Computed values

DFT-r2SCAN predicts that the (0001) facet of hexagonal Y2Mo3N6 (space group P6_3/mcm) has a surface formation energy of 1.66 J/m2.

DFT-r2SCAN predicts that the (111) surface of RhPdIn2 (space group Fm-3m) has a surface formation energy of 1.10 J/m2.

rev-vdW-DF2 predicts that triclinic CuSb4I11Br8Cl24 (space group P-1) has a total magnetic moment per atom of 0.00 μB/atom.

r2SCAN+rVV10 predicts that monoclinic RbGa3Te4 (space group Cm) has a shear modulus μ of 9 GPa and a modulus of elasticity in tension of 24 GPa.

r2SCAN+rVV10 predicts that rhombohedral ordered Ta4Se3.5S3.5 (space group R3) has a mean atomic volume of 19.4 Å3/atom.

r2SCAN+rVV10 predicts that the (001) surface of Rb2CdCl4 (space group I4/mmm) has a VBM depth below vacuum of 6.39 eV.

DFT-r2SCAN gives monoclinic U18Zr12C29 (space group Pm) (nonmagnetic calculation) a mean atomic volume of 14.4 Å3/atom.

DFT-r2SCAN gives orthorhombic LiCaP (space group Pnma) a total magnetic moment per atom of 0.00 μB/atom.